{"formula": "trigonal NbS5Te3W3", "sg": "P3m1", "case": "point defect Cl_Te (site 1 of 3), substitution level 1/12", "xc": "r²SCAN+rVV10", "remark": "doubtful: the cells may differ in a second way, such as a distortion that only some of them made, so their differences needn't come from the stated change", "average DOS within approximately ±0.4 eV of the Fermi level [states/eV per atom]": 0.286}
{"formula": "cubic RuV7", "sg": "Im-3m", "case": "point defect Mn_V (next to 8 V), substitution level 1/28", "xc": "r²SCAN+rVV10", "average DOS within approximately ±0.4 eV of the Fermi level [states/eV per atom]": 1.170}